Calculated properties

crystal  space group  system  theory  remark  result
Mg₂Cd₂S₃Se  P4/mmm  -  MACE-MPA-0 (machine-learned potential)  -  C44 34.40 GPa; Poisson's ratio (Voigt–Reuss–Hill average) 0.283; isotropic aggregate V_P 5.089 km s⁻¹; isotropic aggregate V_S 2.800 km s⁻¹; Debye temperature Θ_D from the average sound velocity 340.8 K
Mg2TiCd  P4/mmm  -  PBEsol  -  average volume per atom 19.2 Å^3/atom
SrCaTeO5  P1  -  LMBJ  -  theoretical band gap 3.96 eV
Ti₄PtNiAl₆  Imm2  +1% biaxial strain in the (001) plane, other dimensions held  MACE-MPA-0 (machine-learned potential)  -  strain-induced change in total energy 2.758 meV per atom; average in-plane stress (σ_xx + σ_yy)/2 (tensile > 0) 2.818 GPa
CaSnCl6  R-3  on the lattice of CaTiCl6  HSE06  -  C33 48.77 GPa; C44 20.44 GPa; Poisson's ratio (Voigt–Reuss–Hill average) 0.266; isotropic aggregate V_P 3.784 km s⁻¹; isotropic aggregate V_S 2.137 km s⁻¹; Debye temperature Θ_D from the average sound velocity 238.9 K
LiHSe (lithium hydrogen selenide)  Cc  -  r2SCAN  -  threshold energy for strong absorption (10 per micrometer) 5.133 eV; reflectance R at λ = 589 nm 10.38 %; real refractive index (589 nm) 1.950; 589 nm extinction coefficient 0.000; real refractive index (193 nm) 2.548; 193 nm extinction coefficient 1.166
Pd₄Cu₅  Immm  -  EAM (force field)  -  bulk elastic modulus 145 GPa
TaWMo₂Se₈  P-6m2  -3% biaxial strain in the (0001) plane  GFN1-xTB (tight binding)  doubtful: it relaxed to a cell whose proportions differ from the given one's by over 8%  N(E) within ~0.4 eV of E_F 0.426 states/eV per atom; strain-induced change in total energy 19.50 meV per atom; average in-plane stress (σ_xx + σ_yy)/2 (tensile > 0) -5.526 GPa
Cs₄Ge₂Cl₄IBr₃  Amm2  -  MGGAC  -  CBM effective mass 0.32 mₑ
Nb₅Cd  Cmmm  -  PBEsol  -  theoretical band gap 0.00 eV
KScIn₂Br₆  R3  R3 order with 80% unlike pairs  MACE-MPA-0 (machine-learned potential)  -  average volume per atom 38.8 Å^3/atom
RhCuSn₃  I4mm  -  PET-OMat-S (machine-learned potential)  -  C44 4.09 GPa; Poisson's ratio (Voigt–Reuss–Hill average) 0.423